DFT results

When a Cl atom (in Cl3Si; bonded to Si; one of 3 alike) of reacted SiCl4 (split into Cl3Si (on O) and CH3Cl (with CH3 from the slab, with no bond to the surface)) on (101) surface of α-cristobalite SiO2 with OCH3 at a coverage of 4.9 nm⁻² (coverage 0.61 per nm²) is calculated with r2SCAN on r2SCAN+rVV10 geometries (remark: other products may be lower), the atoms-in-molecules (AIM) charge on Cl in the ground state is -0.73 e, the Cl Bader charge (core-hole state, incl. hole charge) is 0.04 e, the Bader electron gain ΔN of the adsorbate in response to core ionization (overestimates the transferred charge) is 0.07 and the peak-to-peak variation of the initial-state chlorine 2p3/2 shift among like atoms is 0.09 eV.
We ran HSE06 on the Sr–vacancy complex (Sr_{Hf}–Vac_{O}) in monoclinic HfO2 (charge +1, spin 1/2, on the O site with 3 Hf at a mean 2.08 Å, about C1 symmetry, nucleus: Hf with 7 O at 2.04 to 2.26 Å, 2.21 Å from the atom with the most spin) (remark: this charge is never the stable one) and found that its atomic spin population (Voronoi partitioning) is -0.008 electrons, its p-projected spin magnetization within the atom's PAW sphere is -0.001 electrons and its atomic d spin population ρ_d (PAW sphere) is -0.009 electrons.
When the first transition state in the aqueous cleavage of the Si-O bond of Si(OH)3-OSO2OH (a cluster model of SiO2 in sulfuric acid) by H3PO4 with H3O⁺ (3 further explicit waters, etchant at 1 mol/L, its parts already together, associative path; at this point: Si-O forms and H transfer) is calculated with ωB97M-V/SMD//B3LYP-D4, the Wiberg bond order (WBO) of the silicon–oxygen bond to the leaving group is 0.64, the IAO charge on the central Si atom is 1.92 e, the charge of the departing O atom in the intrinsic atomic orbital basis is -0.95 e and the Wiberg bond index of the forming Si–O bond is 0.20.
We ran RPBE//r2SCAN+rVV10 on the etch step (*Ge)2(*GeH)Ge(CH3) + HCl(g) → (*Ge)2GeCl(CH3) + *GeH2 (HCl breaking the Ge-Ge dimer bond) on dimerized Ge(100)-(2×1) with one terminal Ge-H bond per dimer atom (1.28 nm² cell) (remark: not checked against measurements) and found that its adsorption energy ΔE_ads of the unreacted species (more negative = more strongly bound) is 0.06 eV and its ΔE (separated reactants → product) is 0.28 eV.
When Sn on Si's site at the threading edge (a-type) dislocation in SiC (P63mc) (4H polytype, Burgers vector 1/3⟨11-20⟩, line along [0001], glide plane (1-100), lowest core structure found, one defect per 10.1 Å of line) is calculated with r2SCAN, the d_NN(Sn), bulk, q = 0 is 2.09 Å, the net charge on the tin atom from Löwdin population analysis, for the bulk defect with total charge 0 is 1.09 e and the bulk defect relaxation volume (q = 0) is 9.6 Å^3.
When non-centrosymmetric orthorhombic Pca21 Hf0.5Zr0.5O2 with S on 1.56% of the anion positions (stress-free, one quasi-random Hf16Zr16O63S cell, single domain, axis 1 the long one and 3 along the polarization as counted from fluorite) is calculated with HSE06 (remark: not checked against measurements), the piezoelectric coefficient e33 is -1.46 C m⁻², the piezoelectric coefficient e31 is -1.93 C m⁻², the piezoelectric coefficient e32 is -1.64 C m⁻², the piezoelectric coefficient e15 is -0.32 C m⁻² and the piezoelectric coefficient e24 is 0.62 C m⁻².
When the etch step (*N)2Si(OH)2 + H2O(g) + H2O(g) → (*N)Si(OH)3 + *NH + H2O(g) (H2O breaking the Si-N back bond, with a second H2O as the proton's relay; once the site has reacted with 1 H2O; the site also has a dative bond to *NH2) on β-Si3N4(0001) with 6.0 × 10¹⁴ NH2/cm² and 6.0 × 10¹⁴ NH/cm² (1.50 nm² cell) is calculated with rev-vdW-DF2//r2SCAN+rVV10 (remark: not checked against measurements; a better way to the gas may need less; includes the relief of any strain from the step before; other bonds change too), the E_des of the gaseous product is 0.73 eV.
When a near-interface oxygen interstitial in Al2O3/4H-SiC(0001) (0.4 Å into the amorphous Al2O3 from interface 2, the C face, (000-1), of 4H-SiC against Al2O3, bonded to 1 C + 2 Si at charge +2, bonded to 1 Al + 1 C at charge -2, Fermi level at the VBM of 4H-SiC, against O2 molecules) is calculated with r2SCAN (remark: one site in one model; its depth differs with its charge; not checked against measurements), the E^f (q = +2) is -1.72 eV.
When (100) cleavage with V replacing Mo atoms at the fracture plane in Mo (Im-3m, #229) (2.52 V per nm² or 1 per 4 primitive cells of the plane, neutral cell, cut between atomic planes 1.58 Å apart) is calculated with r2SCAN (remark: this method missed its lab check; r2SCAN probably overstates the clean faces' magnetism), the change in relaxed work of separation per V atom (bulk-to-surface segregation energy, negative if embrittling) is 0.01 eV and the relative change in relaxed cleavage energy compared with the pristine crystal is 0.1 %.
We ran transition-state theory on RPBE//r2SCAN+rVV10 on the etch step (*NH)(*O)Si(OH)2 + H2O(g) → (*O)Si(OH)3 + *NH2 (H2O breaking the Si-N back bond, with a neighbouring group of the surface as the proton's relay; once the site has reacted with 1 H2O) on amorphous Si2N2O terminated with 1.7 NH2, 3.4 OH and 3.4 NH groups per nm² (at the Si that starts bonded to O at 1.62, O at 1.63, O at 1.66 and N at 1.71 Å, whose 1.71 Å bond breaks, 1.18 nm² cell) (remark: r2SCAN+rVV10 missed its lab check on barriers; its edge-sharing tetrahedra may be unusually reactive; one patch of a glass that a learned potential made; one site of one small amorphous model; the surface is metastable, as it has a lower form) and found that its log₁₀ of the barrier-crossing rate (s⁻¹ per free site) from the gas phase at 250 °C and 1 Torr is -18.2, its log₁₀ of the barrier-crossing rate (s⁻¹ per free site) from the gas phase at 600 °C and 1 Torr is -10.1, its decadic logarithm of the barrier-crossing rate constant in s⁻¹ from the adsorbed state at 25 °C is -29.1, its decadic logarithm of the barrier-crossing rate constant in s⁻¹ from the adsorbed state at 250 °C is -11.4 and its decadic logarithm of the barrier-crossing rate constant in s⁻¹ from the adsorbed state at 600 °C is -2.0.
We ran r2SCAN on an O atom (bonded to 1 In and 2 Ga; 2.91 Å from the defect) at interstitial H (charge -1; as a hydroxyl; nearest metals In at 2.6 Å, Zn at 2.6 Å, In at 2.7 Å, Ga at 2.8 Å and Ga at 3.0 Å) in amorphous phase of In-Ga-Zn-O with 3:2:1 cation stoichiometry (remark: not checked against measurements; a learned potential made the glass; it may ionize in a larger cell; metals trap two of the electrons, and in HSE06 such forms are almost never as stable as charge +1; without the cell's charged background, about 0.2 eV higher per unit of positive charge; with the core hole its sign may differ) and found that its O 1s XPS binding energy shift (initial-state approximation) referenced to the mean of all O sites in the defect-free film is 0.22 eV and its defect-induced initial-state shift in the O 1s binding energy of the same atom is 0.06 eV.
When a Ga atom (bonded to 4 O at 1.85 to 1.87 Å) in amorphous phase of In-Ga-Zn-O with 1:4:1 cation stoichiometry (defect-free, quenched sample 5) is calculated with HSE06 on r2SCAN geometries (remark: such values missed their lab check; a learned potential made the glass), the ⁷¹Ga C_Q is 22.1 MHz.